Computed values

[r²SCAN] YAg₂Si₂ (I4/mmm, tetragonal), neutral native Si interstitial, periodic cell with 25 atoms: largest displacement of a host atom = 0.507 Å
[r²SCAN] Cs₂NaWF₆ (Fm3̄m, cubic), neutral native Na interstitial, periodic cell with 30 atoms: largest displacement of a host atom = 0.655 Å
[r²SCAN] Zr₂TaC₂ (C2/c, monoclinic), neutral native Zr interstitial, periodic cell with 30 atoms: largest displacement of a host atom = 1.085 Å
[GGA-PBEsol] Pb₃SnS₄ (Pmm2, orthorhombic), neutral native Sn interstitial, periodic cell with 32 atoms: largest displacement of a host atom = 1.355 Å